Calculated properties

Al(CH3)Cl adsorbed on the Al/Sc-terminated Al3Sc(111) surface
functional: rev-vdW-DF2
net Bader charge on the adsorbate: -0.35 e
work function change on adsorption (one adsorbate per 1.16 nm²): 0.03 eV
highest harmonic wavenumber of the adsorbate: 3025 cm-1

reaction Cu(acac)2* → Cu(CH3C(O)CHC(CH2)O)(acac)* + H* on Al-terminated θ-CuAl2(001) precovered with 1.1 acac per nm², 1.83 nm² cell, acac: acetylacetonate
functional: rev-vdW-DF2
C-H distance in the transition state (breaking bond): 1.68 Å
magnitude of the transition state's imaginary frequency (rigid slab): 940 cm-1
net Bader charge on the adsorbate in the transition state: -4.38 e
zero-point correction to the forward barrier: -0.17 eV

single gas-phase pair of neutral Ca and La atoms, lowest electronic state found, spin-unrestricted
functional: scalar-relativistic r²SCAN
expectation value of S² (0.6 Å apart): 3.76
expectation value of S² (0.7 Å apart): 0.75
expectation value of S² (0.8 Å apart): 0.75
expectation value of S² (0.9 Å apart): 0.76
expectation value of S² (1 Å apart): 3.76
expectation value of S² (1.1 Å apart): 3.77

untwisted double-layer MoSe2 with staggered AbA BcB stacking order, under a vertical pressure of 1 GPa, sites lettered from the bottom, anions in capitals
functional: r²SCAN+rVV10
remark: not checked against measurements
electron transfer from the lower layer to the upper: 1.97 ×10¹² cm⁻²

substitutional Ge on the Ta site in amorphous Ru50Ta50, mean over sites
functional: RPBE on r²SCAN geometries
remark: not checked against measurements; a learned potential made the glass; only 2 sites gave a value; sites were chosen for an easy hop of the host's atom
barrier to hop into a neighbouring Ta vacancy: 0.44 eV

gaseous Cr(OH), name: hydroxochromium
functional: binary-encounter-Bethe (BEB) theory on Hartree-Fock orbitals with an ωB97M-V threshold
remark: not checked against measurements; Hartree-Fock's electronic state may differ from DFT's
total electron-impact ionization cross section at 8 eV: 0.0787 Å²
total electron-impact ionization cross section at 10 eV: 0.472 Å²
total electron-impact ionization cross section at 12 eV: 0.826 Å²
total electron-impact ionization cross section at 15 eV: 1.54 Å²
total electron-impact ionization cross section at 20 eV: 2.70 Å²
total electron-impact ionization cross section at 30 eV: 4.16 Å²

zinc blende Al0.83Sc0.17N with Ga on 33.3% of the cation sites, stress-free, one quasi-random Al24Ga16Sc8N48 cell
functional: r²SCAN+rVV10
volume per cation site: 22.62 Å³

gas-phase reaction Sn(vinyl)4 → SnH(vinyl)3 + C2H2
functional: ωB97M-V//PBE0-D3(BJ)
remark: not checked against measurements
reaction enthalpy at 298 K: 157.8 kJ/mol
Gibbs energy of reaction at 298 K and 1 bar: 118 kJ/mol
Gibbs energy of reaction at 500 K and 1 bar: 88 kJ/mol
Gibbs energy of reaction at 700 K and 1 bar: 59 kJ/mol

TiHF(a) → TiF(a) + H(a) on TiN(100)-N/Ti
functional: r²SCAN+rVV10//rev-vdW-DF2
remark: the same calculation in rev-vdW-DF2 missed its lab check
activation barrier from the adsorbed reactant: 1.75 eV

SrHfO3 in the perovskite structure with 1 H_i and 1 Hf-site Ga per 8 f.u., lowest arrangement found, stress-free, space group P1
functional: r²SCAN+rVV10
remark: not checked against measurements
share of O in the valence band edge: 0.94
share of Hf in the conduction band edge: 0.84
share of Sr in the conduction band edge: 0.10
share of O in the conduction band edge: 0.07

short-circuited WN(0001)/Al0.67Sc0.33N(0001)/WN(0001) capacitor with a wurtzite film and N-terminated electrodes, 8 cation planes thick, ordered alloy with zigzag chains of the rarer cation, NiAs-type WN strained to fit the film, abrupt single-domain model
functional: r²SCAN+rVV10
remark: not checked against measurements; an electrode reconstructed; a band edge is near the Fermi level in r2SCAN+rVV10, so carriers may spill into the film
out-of-plane zero-field polarization of the structure in the film's middle (counted from the layered hexagonal structure): 108.7 μC/cm²
electric displacement field in the film's middle: 109.8 μC/cm²

adsorbate-free Ge(100) with buckled Ge-Ge dimers in a p(2×2) arrangement, surface Ge atom (bonded to 3 Ge, and to Si of the adsorbate; 0.5 Å below the adsorbate-free surface's top heavy atom) beside reacted SiH2I2 (split into H2ISi (on Ge) and I (on Ge)), coverage 0.78 per nm²
functional: r²SCAN ΔSCF on r²SCAN+rVV10 geometries
remark: its lab check passed, but had no case like this; a 3p hole stands in for the 3d one; other products may be lower
core-level Ge 3d5/2 binding energy (from the vacuum level of the adsorbate-free surface, calibrated to one measured line): 33.99 eV
core-level Ge 3d5/2 binding-energy shift (relative to the substrate's own line): 0.19 eV
initial-state part of the Ge 3d5/2 shift (relative to the substrate's own line): 0.11 eV
final-state (screening) part of the Ge 3d5/2 shift (relative to the substrate's own line): 0.08 eV

the aqueous cleavage of the Si-O bond of C6H18O3Si3 (SMILES C[Si]1(C)O[Si](C)(C)[O:2][Si:1](C)(C)O1, between its mapped atoms) by acid hydrolysis with H3O⁺, 3 further explicit waters, etchant at 1 mol/L, associative path
functional: ωB97M-V/SMD//B3LYP-D4
remark: this method missed its lab check; the change with temperature is unreliable; probably too high, as the hydronium must stay beside the bond
Gibbs energy barrier at 80 °C (largest rise from the reactants or any minimum reached first): 101.1 kJ/mol
log10 of the Eyring rate per bond in s⁻¹ (80 °C, 1 mol/L of etchant): -2.1
Gibbs energy barrier at 160 °C (largest rise from the reactants or any minimum reached first): 116.1 kJ/mol
log10 of the Eyring rate per bond in s⁻¹ (160 °C, 1 mol/L of etchant): -1.0

amorphous Al2O3 with 7.2 OH/nm², reaction O-H* + GaMe3 → O-GaMe2* + CH4 (GaMe3 = trimethylgallium), 1.11 nm² cell
functional: HSE06-D3(BJ)//r²SCAN+rVV10
remark: not checked against measurements; one patch of a glass that a learned potential made; the slab has a lower form
reaction energy (from the separated reactants to the adsorbed products): -2.53 eV
reaction energy (from the separated reactants to the separated products): -2.31 eV
desorption energy of the gaseous product: 0.23 eV

solid Mo(C5H5)(CF3)(CO)3 (CF3 has SMILES F[C-](F)F), molecular crystal, space group P1, 1 formula unit per primitive cell
functional: PBE0-D4//rev-vdW-DF2
remark: the same calculation in rev-vdW-DF2 missed its lab check on differences between like compounds
static sublimation energy (no vibrations): 87.3 kJ/mol
sublimation enthalpy at 298 K: 82.4 kJ/mol
D4 dispersion part of the static sublimation energy: 79.5 kJ/mol

complex of Re_W and a nearby H adatom in unsupported monolayer 2H-WSe2
functional: hybrid DFT (HSE06)
remark: the same atoms are lower as another defect; such sites, shapes and spins missed their lab check
net spin moment (charge -1): 1 μB
distance from the Re atom to its nearest neighbour, Se (charge -1): 2.45 Å
Bader charge of the Re atom (charge -1): 0.58 e
distance from the H atom to its nearest neighbour, Se (charge -1): 1.54 Å
height of the H atom above the sheet's outer atomic plane (charge -1): 1.14 Å
Bader charge of the H atom (charge -1): -0.16 e

Re on Ta's site in amorphous TaN, mean over sites
functional: DFT (r2SCAN)
remark: not checked against measurements; a learned potential made the glass; other atoms move most in some hops; some hops differ from the host atom's; sites were chosen for an easy hop of the host's atom
activation energy of the vacancy hop relative to Ta's own (barrier difference less binding): -0.31 eV

fluorinated anatase TiO2 (101) slab with 10.3 F atoms per square nanometre, reaction Ti* + 4 F* + 2 CH4(g) → Ti vacancy + TiF2(CH3)2(g) + 2 HF(g) at a top Ti atom (originally bonded to 4 O and 2 F), 1.16 nm² cell
functional: rev-vdW-DF2//r²SCAN+rVV10
remark: r2SCAN+rVV10 missed its lab check on which materials etch
overall reaction energy per atom removed: 7.19 eV

Ga2O3 in the amorphous state, Ga atom (bonded to 4 O; 3.28 Å from the defect) at interstitial H (charge +1; as a hydroxyl; nearest metals Ga at 2.4 Å, Ga at 2.5 Å, Ga at 2.8 Å, Ga at 3.3 Å and Ga at 3.3 Å)
functional: LAK on r²SCAN geometries
remark: such values missed their lab check; a learned potential made the glass; includes a lasting rearrangement of the glass; the sign means little, as η is near 1
quadrupole coupling C_Q of ⁷¹Ga: 27.9 MHz

Nb in No. 229, freestanding 0.94-nm-thick (110)-oriented thin film, 4 atomic layers
functional: DFT (r2SCAN)
relaxed interlayer spacing (layers 1 and 2 from the top): 2.230 Å
relaxed interlayer spacing (layers 2 and 3 from the top): 2.362 Å
relaxed interlayer spacing (layers 3 and 4 from the top): 2.230 Å

H_i defect in amorphous In-Ga-Zn oxide, cation ratio In:Ga:Zn = 1:3:6, mean over O sites bonded to 2 Ga + 1 Zn
functional: DFT (r2SCAN)
remark: a learned potential made the glass; not checked against measurements
energy relative to the average O site (charge +1): 0.11 eV

the reaction CH3OH* → CH2OH* + H* on Rh(111) precovered with 9.9 CO per nm², 1.01 nm² cell
functional: r²SCAN+rVV10//rev-vdW-DF2
remark: not checked against measurements; the slab's lower magnetic state isn't used
reaction energy (each species adsorbed separately): 0.55 eV

H_i point defect near the interface of a-HfO2 on a-InGaZn4O7, 5.8 Å into the amorphous InGaZn4O7 from interface 1, bonded to 1 O at charge +1, bonded to 1 In at charge -1
functional: DFT (r2SCAN)
remark: one site in one model; one charge is only metastable; the glass itself may hold the carrier; the same calculation in HSE06 missed its lab check
transition level above valence band of amorphous InGaZn4O7 (+1/-1): 2.24 eV

O vacancy in amorphous In–Ga–Zn–O with a cation ratio In:Ga:Zn of 4:1:1
functional: HSE06 (relaxed in HSE06)
remark: a learned potential made the glass; not checked against measurements; the RPA puts such levels lower in energy; leaves out sites that trap nothing; some of its traps are shallow in r2SCAN, and may ionise in a larger cell
standard deviation over sites of the transition level (+2/0): 0.32 eV
standard deviation over sites of the transition level (+2/0, after any downhill hop at each charge): 0.31 eV
standard deviation over sites of the transition level (+2/0, with both charges kept at one site): 0.30 eV

wurtzite-phase Al0.67Sc0.33N(0001) layer between two aluminum (001) contacts held at the same potential, 8 cation planes thick, ordered alloy with zigzag chains of the rarer cation, fcc Al strained to fit the film, abrupt single-domain model
functional: PBEsol on r²SCAN+rVV10 geometries
remark: the same calculation in HSE06 missed its lab check; an electrode reconstructed
electron barrier (interface that the polarization points away from): 0.38 eV
electron barrier (interface that the polarization points toward): 0.93 eV
hole barrier (interface that the polarization points away from): 2.50 eV
hole barrier (interface that the polarization points toward): 1.95 eV

V_O–2H complex near the interface of a-HfO2 on a-In2O3, 2.4 Å into the amorphous In2O3 from interface 1
functional: HISS
remark: one site in one model; a lower structure may be missing; not checked against measurements
binding energy (positive if bound) relative to 2 free H atoms (charge +2 before and after): 5.17 eV
binding energy (positive if bound) relative to 2 free H atoms (Fermi level at the CBM of amorphous In2O3): 5.17 eV

InGaZnO4 in P2/m, interstitial Ga, with its cations ordered, net spin 1 μB at charge +2 and 0 μB at charge +1, in a metastable form at charge +1
functional: DD-r²SCAN
remark: one charge is never the lowest (negative U); the same atoms are lower as another defect; such values missed their lab check
vertical photoionization energy (electron release from charge +1): 1.71 eV
vertical emission energy if radiative (hole capture at charge +1): 2.37 eV
vertical photoionization energy (hole release from charge +2): 4.08 eV

Sc-substituted polar orthorhombic ZrO2 with Sc on 6.25% of cation sites and 1.56% of the O sites vacant to compensate it, clamped to the polar phase's (111) plane at +1% biaxial strain, in its own lowest orientation, one quasi-random Zr30Sc2O63 cell
functional: DFT (PBEsol)
remark: not checked against measurements
shortest edge of the pseudocubic cell: 5.064 Å
middle edge of the pseudocubic cell: 5.103 Å
longest edge of the pseudocubic cell: 5.266 Å

4H-SiC in P63mc, interstitial As, in the lowest form on its migration path
functional: DFT (r2SCAN)
remark: not checked against measurements
lowest principal value of the elastic dipole (positive if it expands the crystal) (charge +3, Fermi level at the valence band top): 29.2 eV
middle principal value of the elastic dipole (positive if it expands the crystal) (charge +3, Fermi level at the valence band top): 36.5 eV
highest principal value of the elastic dipole (positive if it expands the crystal) (charge +3, Fermi level at the valence band top): 48.6 eV

electron ionization of gaseous RuBr2(CO)4 with neutral loss of RuBr2(CO)3 to leave CO⁺ and 2 free electrons
functional: r²SCAN-D4//ωB97X-D3(BJ)
remark: not checked against measurements
thermochemical threshold energy at 0 K: 15.07 eV

Nb-site Sn at the (11-20) 180° domain boundary in R3c LiNbO3, the Y wall, charge -1, defect at (0, 0, 0) of the non-polar parent's rhombohedral cell, one defect per 82 Å² of wall
functional: r²SCAN+rVV10
remark: not checked against measurements; uncorrected for its images' field, which can attract the wall
binding energy to the wall (positive if they attract): 0.143 eV
size of its energy difference between the two domains: 0.000 eV

second transition state in the aqueous oxidation of the Ge-Ge bond of Ge(GeH3)F2-GeH3 (a cluster model of germanium) by HO2⁻, 3 further explicit waters, etchant at 1 mol/L, multistep oxidation; at this point: Ge-O forms, Ge-Ge breaks, O-O breaks and H transfer
functional: ωB97M-V/SMD//B3LYP-D4
remark: probably too high, as this functional overestimates saddles with a long O-O bond
Ge-Ge Wiberg bond order (bond to the leaving group): 0.60
intrinsic atomic orbital charge on the central Ge: 1.16 e
intrinsic atomic orbital charge on the leaving Ge: 0.24 e